* ordered Hf<sub>0.5</sub>Zr<sub>0.5</sub>O<sub>2</sub> (#2), Zr-site Sc, ordered alloy: r2SCAN meta-GGA d<sub>min</sub>(Sc–O), q = 0 2.05 Å, Sc dopant offset from the lattice site at q = 0 0.14 Å